4H-SiC, Feᵢ defect, 4H polytype, charge state +2; DFT (r2SCAN) (remark: such values missed their lab check); initial-state C 1s binding-energy shift from the perfect crystal (mean over 3 atoms 2.1 Å from the defect's centre) 1.45 eV; initial-state C 1s binding-energy shift from the perfect crystal (mean over 3 atoms 2.2 Å from the defect's centre) 1.65 eV